Calculated properties

Compound & Case & Theory & Remark & Result \\
\hline
Si dangling bond (backed by two O and one Si) with added Cl near the interface of SiO2 on Si(001) (model 2) & 0.9 Å into the a-SiO$_{2}$ from interface 1 & r2SCAN & one site in one model; a nearby site is lower; a lower state of another sort isn't counted; the site was built around H, so may be tight; a lower structure may be missing; not checked against measurements & energy released on binding a free Cl atom, with the defect in charge state 0 both before and after 4.44 eV \\
Ga dangling bond (backed by two As and one O) with added Cl near the interface of Al2O3 on Ga-terminated GaAs(001) & 0.7 Å below interface 1 on the GaAs side, top Al$_{2}$O$_{3}$/cation-terminated GaAs(001) interface & HISS & one site in one model; the site was built around H, so may be tight; a lower structure may be missing; the passivant also bonds to other atoms; not checked against measurements & energy released on binding a free Cl atom, with the defect in charge state 0 both before and after 3.62 eV; binding energy of Cl in the p-type limit (E$_{F}$ at the GaAs VBM, free-atom reference, positive if bound) 2.22 eV; energy cost of removing the bound Cl as a free atom with E$_{F}$ at mid-gap of GaAs 3.03 eV; energy gain on capture of a neutral Cl atom from vacuum (Fermi level at the GaAs conduction-band minimum, positive if exothermic) 3.26 eV \\
regular As-As bond with an added Cl atom near the Al$_{2}$O$_{3}$/As-terminated In$_{0.5}$Ga$_{0.5}$As(001) interface & at a depth of 1.2 Å in In$_{0.5}$Ga$_{0.5}$As, measured from interface 1 between its upper As-terminated (001) face and Al$_{2}$O$_{3}$ & HISS & one site in one model; the passivant doesn't stay bonded at the defect; includes a wider rearrangement of the stack; not checked against measurements & energy released on binding a free Cl atom, with the defect in charge state 0 both before and after 3.02 eV; binding energy of Cl in the p-type limit (E$_{F}$ at the In$_{0.5}$Ga$_{0.5}$As VBM, free-atom reference, positive if bound) 2.96 eV; energy cost of removing the bound Cl as a free atom with E$_{F}$ at mid-gap of In$_{0.5}$Ga$_{0.5}$As 3.17 eV; energy gain on capture of a neutral Cl atom from vacuum (Fermi level at the In$_{0.5}$Ga$_{0.5}$As conduction-band minimum, positive if exothermic) 3.58 eV \\
Si DB (back bonds: 2 Si, 1 O) + Cl near the HfSiO$_{4}$/Si(001) interface & 0.6 Å from the bottom HfSiO$_{4}$/Si(001) interface (interface 2), on the Si side & r2SCAN & one site in one model; the site was built around H, so may be tight; a lower structure may be missing; not checked against measurements & energy released on binding a free Cl atom, with the defect in charge state 0 both before and after 3.74 eV; Cl detachment energy to a free atom (electron chemical potential at the Si valence band top, positive if bound) 3.65 eV; E$_{b}$ vs. free Cl atom (E$_{F}$ at Si midgap, positive if bound) 3.74 eV; dissociation energy to release a free Cl atom with the Fermi level at the CBM of Si (positive if bound) 3.74 eV \\